initially bare TiN(100), then modified (added H: 5.6 per nm²), recoil ejection of NH2 from the surface, kick along the outward normal to the group NH2 as a whole, which has 2 N-Ti bonds to the surface and whose N lies 0.71 Å below the highest atom, 0.71 nm² cell at 0 K | r2SCAN | average N-Ti bond length to the surface before the kick: 2.19 Å | average intra-group N-H bond length before the kick: 1.02 Å | net charge of the group from Bader analysis before the impulse: -0.61 e | Bader partial charge on the recoil nitrogen atom before it is kicked: -1.39 e | pre-recoil average Bader net charge of the titanium atoms bonded to it: 1.77 e